1. CuPd2Ta in Pmmn: r2SCAN Pd quadrupolar coupling magnitude 37.2 MHz, Pd NQR frequency ν_NQR (highest line) 10.8 MHz, main component Vzz of the EFG tensor at Cu 3.12 ×10²¹ V/m², EFG asymmetry (Cu) 0.18, Cu quadrupolar coupling magnitude 16.6 MHz, Cu NQR frequency ν_NQR (highest line) 8.34 MHz
2. GeNi6Sb in P4/mmm: r2SCAN Sb quadrupolar coupling magnitude 41.1 MHz, Sb NQR frequency ν_NQR (highest line) 12.3 MHz
3. InMgNSc2 in P4/mmm: r2SCAN Mg quadrupolar coupling magnitude 10.9 MHz, Mg NQR frequency ν_NQR (highest line) 3.27 MHz, main component Vzz of the EFG tensor at In -1.33 ×10²¹ V/m², EFG asymmetry (In) 0.00, In quadrupolar coupling magnitude 24.9 MHz, In NQR frequency ν_NQR (highest line) 4.14 MHz
4. CrS4TiV in Cm: r2SCAN Ti quadrupolar coupling magnitude 29.3 MHz, Ti NQR frequency ν_NQR (highest line) 6.26 MHz, main component Vzz of the EFG tensor at V -0.88 ×10²¹ V/m², EFG asymmetry (V) 0.14, V quadrupolar coupling magnitude 1.11 MHz, V NQR frequency ν_NQR (highest line) 0.238 MHz